Calculated properties

Li10BaLa4Al4SiO20 (I-42m), (001) surface
functional: DFT (r2SCAN)
remark: may be polar
surface formation energy: 1.92 J m⁻²

B2AsP (P-4m2), (100) surface
functional: r2SCAN+rVV10
surface formation energy: 2.02 J m⁻²